Relaxed structures from a DFT study of Te on P's site at the P core of the 90° Shockley partial in InP (F-43m)

They can include metastable forms and reference structures, such as a clean host or a free molecule. Learned potentials proposed many of the starting structures, and made any amorphous part.

The host after the guest has left (288 In and 288 P atoms, net moment 2 μB), relaxed in r2SCAN:
576
Lattice="20.4103 -20.5032 0.021 22.9027 20.5032 -0.0398 0 0 16.707" pbc="T T T"
P 21.225 -17.533 0.023
In 23.613 -16.668 0.023
P 16.282 -14.104 0.023
P 23.506 -14.113 0.009
In 18.695 -13.253 0.019
P 11.422 -10.672 0.028
P 18.667 -10.689 0.007
In 30.629 -6.481 0
In 8.947 -6.387 0.02
P 37.634 -3.855 0.048
P 8.858 -3.82 0.022
In 3.959 -2.994 0.019
P 39.668 -0.435 -0.005
In 1.125 0.417 0.021
P 36.87 2.949 0.015
In 39.281 3.832 -0.001
P 17.426 6.447 -0.011
P 24.607 6.397 -0.018
P 31.923 6.367 0.027
In 27.04 7.223 -0.011
In 34.338 7.246 0.008
In 19.828 7.288 -0.019
P 19.83 9.837 -0.009
P 27.057 9.794 -0.011
In 15.03 10.679 0.015
In 22.232 10.689 -0.017
In 29.472 10.66 0.005
P 22.175 13.245 -0.015
P 29.439 13.231 -0.011
In 17.354 14.103 0.008
In 24.58 14.091 -0.019
P 24.455 16.648 -0.026
In 19.596 17.522 -0.008
In 32.94 -2.977 0.124
P 3.559 -0.452 0.085
In 8.253 0.426 0.06
In 37.201 0.375 0.099
In 14.634 0.635 0.138
In 31.95 3.791 0.084
P 14.976 13.221 0.063
P 32.71 -0.445 0.193
In 11.937 0.629 1.625
P 12.731 -3.755 1.942
In 25.413 0.368 1.898
In 12.656 -6.343 2.037
P 27.149 -3.887 2.049
P 22.924 -0.443 2.048
P 25.739 2.937 2.036
P 11.422 3.085 2.025
In 28.229 3.711 2.015
In 6.754 3.9 2.043
In 9.059 7.301 2.025
P 17.632 -17.518 2.115
In 20.033 -16.662 2.114
P 19.915 -14.105 2.104
P 27.086 -14.062 2.069
In 15.034 -13.282 2.115
In 22.315 -13.252 2.098
P 15.035 -10.697 2.101
P 22.275 -10.697 2.088
P 29.449 -10.668 2.064
In 31.857 -9.864 2.071
In 10.206 -9.794 2.12
In 17.458 -9.839 2.098
In 24.671 -9.832 2.085
P 17.506 -7.268 2.097
P 24.692 -7.284 2.078
P 31.836 -7.335 2.065
P 10.217 -7.2 2.108
In 19.933 -6.418 2.085
In 27.088 -6.427 2.073
P 20.075 -3.856 2.086
P 5.225 -3.829 2.115
In 15.242 -2.975 2.05
In 22.506 -2.977 2.061
In 29.535 -3.033 2.072
In 7.641 -2.933 2.145
In 36.472 -2.882 2.129
P 15.826 -0.458 2.104
P 29.948 -0.523 2.122
P 35.88 -0.424 2.11
In 4.808 0.425 2.143
In 18.236 0.44 2.062
In 40.871 0.43 2.067
P 4.402 2.968 2.083
P 18.496 2.988 2.065
In 35.582 3.693 2.128
In 20.91 3.853 2.057
In 13.789 3.98 2.07
P 28.263 6.312 2.052
P 35.521 6.306 2.089
P 21 6.41 2.067
P 13.839 6.5 2.072
In 30.684 7.2 2.117
In 16.246 7.297 2.078
In 23.412 7.268 2.065
P 16.237 9.836 2.091
P 23.433 9.828 2.071
P 30.7 9.792 2.092
In 18.63 10.69 2.077
In 25.848 10.677 2.071
P 18.57 13.237 2.079
P 25.809 13.242 2.071
In 20.96 14.096 2.072
In 28.222 14.109 2.078
P 20.83 16.646 2.063
In 23.217 17.503 2.06
P 22.879 20.052 2.068
In 34.182 -6.378 2.155
P 34.106 -3.827 2.231
P 33.085 2.854 2.231
P 7.279 -0.385 2.257
In 32.432 0.341 2.597
P 12.356 -0.467 3.905
In 37.281 0.403 4.018
P 30.618 -4.075 4.122
In 26.069 -2.992 4.146
In 11.61 -2.942 4.096
P 26.364 -0.444 4.132
In 21.755 0.433 4.136
In 28.746 0.425 4.077
P 14.933 2.993 4.121
P 22.082 2.982 4.142
In 24.527 3.828 4.11
In 17.328 3.86 4.149
In 10.245 3.973 4.137
P 24.616 6.397 4.142
P 10.258 6.502 4.115
In 27.047 7.237 4.125
P 27.077 9.816 4.149
P 21.24 -17.529 4.201
In 23.632 -16.669 4.197
P 16.296 -14.099 4.196
P 23.511 -14.116 4.186
In 25.899 -13.251 4.175
In 18.707 -13.248 4.191
P 11.414 -10.695 4.202
P 18.677 -10.688 4.183
P 25.85 -10.705 4.17
In 28.244 -9.867 4.158
In 13.827 -9.795 4.179
In 21.087 -9.835 4.177
P 21.125 -7.277 4.171
P 28.234 -7.335 4.157
P 13.851 -7.204 4.157
In 30.645 -6.584 4.163
In 16.298 -6.386 4.178
In 23.53 -6.405 4.163
In 9.015 -6.272 4.198
P 23.656 -3.853 4.158
P 37.682 -3.869 4.166
P 16.409 -3.812 4.179
P 9.049 -3.658 4.205
In 3.938 -3 4.194
In 18.88 -2.982 4.163
P 3.586 -0.451 4.201
P 19.302 -0.441 4.191
P 39.729 -0.433 4.163
In 1.165 0.424 4.179
In 14.722 0.438 4.205
P 29.367 2.927 4.184
P 36.908 2.961 4.196
P 7.877 3.098 4.154
In 39.311 3.843 4.164
P 31.884 6.322 4.231
P 17.409 6.41 4.16
In 34.311 7.215 4.171
In 12.651 7.324 4.157
In 19.812 7.266 4.154
P 19.822 9.819 4.159
P 12.639 9.852 4.155
In 15.036 10.685 4.17
In 22.223 10.678 4.158
In 29.494 10.706 4.166
P 14.993 13.225 4.185
P 22.17 13.234 4.158
P 29.497 13.293 4.16
In 17.375 14.093 4.166
In 24.573 14.084 4.157
P 24.442 16.64 4.152
In 19.636 17.523 4.153
In 31.882 3.728 4.298
In 32.911 -3.111 4.385
In 8.353 0.585 4.4
P 32.274 -0.644 5.11
In 10.851 0.618 5.637
P 30.185 -0.64 5.923
In 27.104 -6.444 6.248
P 20.075 -3.854 6.245
P 27.185 -3.896 6.241
In 29.589 -3.13 6.202
In 22.502 -2.982 6.242
P 36.224 -0.468 6.165
P 22.875 -0.438 6.244
In 40.913 0.439 6.232
In 25.286 0.457 6.23
P 18.479 2.983 6.241
P 25.676 2.998 6.235
P 11.435 3.054 6.176
In 20.901 3.847 6.229
In 13.807 3.906 6.196
In 28.124 3.855 6.216
P 13.838 6.445 6.224
P 20.996 6.406 6.242
P 28.224 6.414 6.247
In 9.062 7.295 6.219
In 16.234 7.286 6.242
In 23.412 7.257 6.231
P 23.428 9.818 6.244
In 18.632 10.672 6.247
In 25.844 10.661 6.238
P 18.58 13.218 6.243
P 25.798 13.225 6.243
In 20.968 14.09 6.249
In 28.209 14.088 6.243
P 20.843 16.643 6.241
In 23.23 17.508 6.247
P 22.93 20.064 6.248
P 17.633 -17.516 6.298
In 20.038 -16.662 6.292
P 19.915 -14.104 6.282
P 27.087 -14.066 6.278
In 22.317 -13.251 6.275
In 15.074 -13.238 6.28
P 15.05 -10.667 6.265
P 22.279 -10.694 6.267
P 29.449 -10.671 6.25
In 31.852 -9.858 6.272
In 10.208 -9.792 6.285
In 17.473 -9.826 6.267
In 24.675 -9.827 6.255
P 17.515 -7.261 6.255
P 24.7 -7.276 6.252
P 31.845 -7.328 6.271
P 10.219 -7.198 6.284
In 34.235 -6.497 6.322
In 19.939 -6.413 6.255
In 12.657 -6.336 6.266
P 5.2 -3.858 6.274
P 12.725 -3.743 6.272
In 15.225 -2.954 6.293
In 36.522 -3.017 6.258
In 7.606 -2.949 6.275
In 4.66 0.421 6.332
In 18.131 0.441 6.285
P 4.393 2.975 6.276
In 35.673 3.83 6.284
In 6.754 3.892 6.269
P 35.562 6.396 6.265
In 30.663 7.246 6.284
P 16.231 9.83 6.253
P 30.693 9.825 6.264
P 34.194 -3.96 6.392
P 7.046 -0.445 6.358
P 15.66 -0.407 6.393
P 33.25 2.924 6.402
In 33.91 0.444 6.76
P 10.7 -0.428 8.047
In 29.086 0.434 8.109
P 26.588 -0.427 8.229
In 37.383 0.388 8.235
In 25.894 -13.198 8.35
P 25.872 -10.653 8.345
In 28.273 -9.81 8.335
P 21.127 -7.267 8.347
P 28.298 -7.263 8.337
P 13.882 -7.248 8.332
In 16.32 -6.416 8.35
In 23.538 -6.4 8.34
In 30.702 -6.43 8.349
P 16.46 -3.854 8.343
P 30.783 -3.872 8.324
P 37.693 -3.918 8.345
P 23.674 -3.84 8.329
In 18.909 -2.998 8.342
In 26.086 -2.959 8.312
In 11.278 -2.942 8.274
P 19.324 -0.458 8.335
P 39.783 -0.453 8.333
In 21.736 0.446 8.326
P 7.944 2.984 8.336
P 22.06 2.992 8.33
P 29.384 2.974 8.276
P 14.958 3.139 8.328
In 10.286 3.92 8.267
In 17.376 3.911 8.331
In 24.489 3.862 8.324
P 24.593 6.418 8.336
P 10.258 6.454 8.298
P 17.425 6.453 8.335
In 34.306 7.232 8.35
In 12.656 7.271 8.315
In 19.831 7.287 8.334
In 27.018 7.26 8.34
P 12.649 9.801 8.321
P 19.829 9.837 8.342
P 27.047 9.822 8.343
In 22.235 10.682 8.338
P 22.176 13.238 8.342
P 29.436 13.242 8.342
In 17.391 14.043 8.337
In 24.584 14.083 8.338
P 24.459 16.641 8.336
In 19.643 17.492 8.335
P 21.239 -17.527 8.384
In 23.625 -16.659 8.381
P 16.286 -14.098 8.375
P 23.518 -14.101 8.365
In 18.703 -13.246 8.37
P 11.41 -10.682 8.38
P 18.673 -10.682 8.361
In 13.835 -9.824 8.358
In 21.086 -9.828 8.354
In 8.946 -6.382 8.373
P 8.856 -3.816 8.376
In 3.963 -2.998 8.378
In 1.158 0.424 8.404
In 8.25 0.425 8.415
P 36.899 2.929 8.368
In 31.873 3.769 8.411
In 39.308 3.843 8.351
P 31.879 6.353 8.371
In 15.044 10.644 8.355
In 29.467 10.673 8.353
P 15.005 13.182 8.393
P 3.581 -0.455 8.452
In 14.633 0.636 8.493
In 33.194 -3.089 8.557
P 33.959 -0.628 9.189
In 11.937 0.627 9.979
P 35.99 -0.622 10.146
P 12.73 -3.753 10.295
P 29.985 -0.5 10.256
In 25.371 0.438 10.337
P 27.084 -14.064 10.423
P 22.283 -10.688 10.44
P 29.443 -10.677 10.42
In 31.853 -9.894 10.421
In 24.68 -9.82 10.436
P 31.838 -7.368 10.418
P 17.506 -7.268 10.449
P 24.709 -7.268 10.426
In 19.934 -6.416 10.437
In 27.11 -6.419 10.419
In 12.656 -6.341 10.39
P 20.079 -3.852 10.435
P 27.206 -3.865 10.398
In 15.24 -2.973 10.406
In 22.509 -2.975 10.416
In 29.608 -3.044 10.398
P 22.917 -0.432 10.395
In 18.232 0.447 10.427
In 40.875 0.439 10.443
P 4.404 2.967 10.442
P 18.492 2.995 10.422
P 25.7 2.986 10.399
P 11.423 3.083 10.378
In 35.547 3.699 10.433
In 28.162 3.813 10.395
In 6.754 3.899 10.398
In 20.906 3.862 10.427
In 13.791 3.977 10.424
P 35.506 6.304 10.428
P 20.997 6.418 10.429
P 28.237 6.383 10.419
P 13.841 6.496 10.426
In 9.057 7.293 10.377
In 16.25 7.288 10.432
In 23.411 7.269 10.436
P 16.239 9.826 10.449
P 23.43 9.829 10.435
P 30.695 9.812 10.441
In 18.633 10.679 10.437
In 25.846 10.677 10.44
P 18.573 13.227 10.446
P 25.807 13.242 10.436
In 20.965 14.085 10.434
In 28.22 14.108 10.438
P 20.833 16.638 10.433
In 23.222 17.499 10.423
P 22.877 20.05 10.436
P 17.644 -17.515 10.47
In 20.047 -16.655 10.471
P 19.919 -14.1 10.457
In 15.027 -13.286 10.462
In 22.32 -13.245 10.451
P 15.031 -10.701 10.452
In 10.205 -9.787 10.471
In 17.456 -9.84 10.451
P 10.217 -7.196 10.46
In 34.224 -6.554 10.532
P 5.224 -3.831 10.477
In 36.517 -3.133 10.452
In 7.641 -2.934 10.502
P 15.824 -0.456 10.461
In 4.813 0.424 10.513
P 33.027 2.881 10.543
In 30.672 7.229 10.462
P 7.282 -0.386 10.617
P 34.175 -4.029 10.668
In 32.303 0.409 10.824
P 12.356 -0.467 12.261
In 28.794 0.427 12.307
In 37.102 0.415 12.427
P 16.28 -14.114 12.544
P 23.508 -14.116 12.54
In 18.696 -13.258 12.542
In 25.895 -13.253 12.529
P 18.672 -10.695 12.533
P 25.846 -10.706 12.522
In 28.239 -9.868 12.512
In 13.829 -9.792 12.532
In 21.084 -9.839 12.528
P 21.127 -7.279 12.519
P 28.228 -7.335 12.51
P 13.853 -7.202 12.509
In 30.643 -6.6 12.508
In 16.3 -6.384 12.531
In 23.532 -6.404 12.512
P 30.623 -4.088 12.465
P 16.412 -3.81 12.531
P 23.663 -3.85 12.501
In 18.884 -2.98 12.517
In 26.077 -2.986 12.487
In 11.61 -2.942 12.451
P 19.314 -0.439 12.546
P 26.41 -0.438 12.48
P 39.584 -0.441 12.451
In 21.774 0.433 12.514
P 29.365 2.933 12.489
P 14.933 2.994 12.478
P 22.084 2.983 12.508
P 36.861 2.965 12.507
P 7.877 3.094 12.508
In 24.529 3.824 12.52
In 39.295 3.825 12.504
In 17.328 3.862 12.511
In 10.245 3.968 12.491
P 17.407 6.412 12.522
P 24.617 6.393 12.514
P 10.256 6.495 12.468
In 27.048 7.234 12.53
In 34.311 7.221 12.522
In 12.65 7.314 12.512
In 19.809 7.27 12.52
P 12.637 9.841 12.511
P 19.818 9.824 12.529
P 27.078 9.813 12.521
In 15.045 10.64 12.548
In 22.221 10.679 12.524
In 29.495 10.704 12.529
P 22.165 13.236 12.527
P 29.499 13.291 12.518
In 17.376 14.068 12.541
In 24.57 14.084 12.521
P 24.436 16.641 12.519
In 19.62 17.519 12.512
P 21.239 -17.53 12.56
In 23.632 -16.669 12.554
P 11.415 -10.69 12.55
In 9.016 -6.273 12.554
P 37.673 -3.884 12.579
P 9.051 -3.659 12.561
In 3.935 -3.001 12.555
P 3.573 -0.452 12.563
In 1.147 0.421 12.552
In 14.721 0.439 12.562
In 31.858 3.778 12.625
P 31.875 6.357 12.568
P 15.007 13.171 12.599
In 32.93 -3.155 12.719
In 8.357 0.582 12.758
P 32.271 -0.67 13.19
In 10.854 0.618 13.994
P 30.232 -0.69 14.088
In 29.54 -3.156 14.537
P 11.435 3.054 14.532
P 17.602 -17.522 14.643
In 20.016 -16.675 14.641
P 19.901 -14.115 14.634
P 27.084 -14.07 14.63
In 22.304 -13.261 14.627
In 15.08 -13.234 14.635
P 15.053 -10.663 14.616
P 22.268 -10.703 14.619
P 29.442 -10.678 14.603
In 31.844 -9.862 14.624
In 10.21 -9.796 14.64
In 17.475 -9.825 14.62
In 24.664 -9.835 14.606
P 17.517 -7.261 14.606
P 24.685 -7.287 14.602
P 31.819 -7.334 14.629
P 10.221 -7.202 14.637
In 19.942 -6.414 14.606
In 27.083 -6.438 14.597
In 12.659 -6.337 14.62
P 5.202 -3.861 14.63
P 20.08 -3.856 14.593
P 27.135 -3.895 14.596
P 12.728 -3.743 14.625
In 7.608 -2.95 14.63
In 15.229 -2.954 14.647
In 22.51 -2.981 14.598
P 36.155 -0.464 14.594
P 22.928 -0.448 14.591
In 18.139 0.438 14.641
In 40.778 0.422 14.578
P 25.717 2.947 14.605
P 4.393 2.973 14.63
P 18.481 2.981 14.599
In 20.905 3.842 14.598
In 28.186 3.752 14.612
In 35.658 3.845 14.634
In 6.754 3.889 14.622
In 13.806 3.908 14.553
P 28.251 6.34 14.618
P 13.836 6.446 14.583
P 20.997 6.402 14.601
P 35.569 6.41 14.611
In 9.059 7.29 14.57
In 16.233 7.282 14.61
In 23.413 7.254 14.599
P 16.233 9.823 14.639
P 23.43 9.815 14.605
P 30.696 9.814 14.621
In 18.625 10.686 14.617
In 25.847 10.659 14.606
P 18.565 13.236 14.634
P 25.8 13.222 14.602
In 20.954 14.105 14.611
In 28.211 14.084 14.601
P 20.816 16.661 14.609
In 23.207 17.518 14.602
P 22.838 20.068 14.585
In 34.203 -6.485 14.695
In 36.453 -3.018 14.656
P 7.046 -0.447 14.712
P 15.666 -0.407 14.747
In 4.661 0.42 14.685
In 25.393 0.379 14.69
P 33.237 2.984 14.685
In 30.67 7.232 14.654
P 34.124 -3.95 14.784
In 33.817 0.485 14.882
P 10.702 -0.43 16.401
In 30.2 0.357 16.467
In 11.28 -2.945 16.627
P 26.754 -0.48 16.627
P 29.543 2.872 16.631
In 10.287 3.924 16.621
In 25.882 -13.215 16.702
P 25.849 -10.675 16.698
In 13.844 -9.816 16.713
In 21.079 -9.837 16.708
In 28.247 -9.839 16.688
P 21.116 -7.278 16.701
P 28.237 -7.304 16.689
P 13.887 -7.242 16.685
In 16.326 -6.414 16.702
In 23.526 -6.413 16.695
P 30.621 -3.952 16.684
P 16.466 -3.853 16.695
P 23.654 -3.865 16.685
In 18.918 -3 16.692
In 26.037 -2.901 16.678
P 19.342 -0.462 16.682
In 21.767 0.425 16.671
P 7.946 2.985 16.689
P 22.084 2.977 16.681
P 14.956 3.139 16.683
In 24.527 3.835 16.68
In 17.375 3.906 16.687
P 10.258 6.459 16.652
In 12.654 7.282 16.67
P 12.644 9.813 16.677
